Calculated properties

low-density non-crystalline InGaZnO4 (mass density 5.24 g/cm³), O atom (bonded to 2 In and 1 Ga; 3.76 Å from the defect) at an O vacancy holding one H (charge -1; as H on metal; the missing O was bonded to 2 In and 1 Zn; nearest metals In at 1.6 Å, In at 1.8 Å, Zn at 2.2 Å, Zn at 2.6 Å and In at 3.4 Å) by HSE06 on r2SCAN geometries (remark: such values missed their lab check; a learned potential made the glass; metals trap two of the electrons, and in HSE06 such forms are almost never as stable as charge +1) => ¹⁷O quadrupolar coupling constant C_Q 6.78 MHz
vacant O site in amorphous In–Ga–Zn oxide (In:Ga:Zn = 3:2:1), Fermi level at the conduction band minimum, against ½O2 by r2SCAN (remark: a learned potential made the glass; not checked against measurements; some of its traps are shallow in r2SCAN, and may ionise in a larger cell) => σ(E_f) over sites, q = 0 0.38 eV